1. A15 Cr3Ir: hybrid DFT (HSE06) density of states within about 0.4 eV of the Fermi level 0.856 states/eV per atom
2. PdAsO4 (I41md), (110) slab, thickness t = 6.9 Å: DFT (r2SCAN) density of states within about 0.2 eV of the Fermi level 0.377 states/eV per atom